Calculated properties

a-InGaZnO₄ at a low density of 5.24 g/cm³, O atom (bonded to 1 In, 2 Ga and 1 Zn; to 1 In and 2 Ga without the defect; 3.89 Å from the defect) at interstitial H (charge +1; as a hydroxyl; nearest metals Ga at 2.3 Å, Zn at 2.6 Å, Zn at 2.8 Å, Ga at 3.3 Å and In at 3.5 Å); DFT-r2SCAN (remark: not checked against measurements; a learned potential made the glass; without the cell's charged background, about 0.2 eV higher per unit of positive charge; with the core hole its sign may differ); initial-state O 1s binding-energy shift (relative to its element's mean in the defect-free film) -0.26 eV; initial-state O 1s binding-energy shift (relative to the same atom without the defect) 0.32 eV